Computed values

At the r²SCAN on r²SCAN+rVV10 geometries level, intact adsorbed C2H4 on bare monoclinic-phase HfO$_{2}$ (001) substrate (adsorbed at an areal density of 0.95/nm²) (remark: the surface is metastable, as it has a lower form; a bond of the surface opens) shows an adsorbate-induced VL shift vs. the surface before adsorption of -0.12 eV.

According to r²SCAN on r²SCAN+rVV10 geometries, intact adsorbed H2O2 on dimerized Si(100) (2×1) fully covered by OH/H pairs, one per dimer, with the OH groups in line along one side of the row (adsorbed at an areal density of 0.85/nm²) (remark: the surface is metastable, as it has a lower form; at best metastable, as a reacted form is lower) has an adsorbate-induced VL shift vs. the surface before adsorption of 0.12 eV.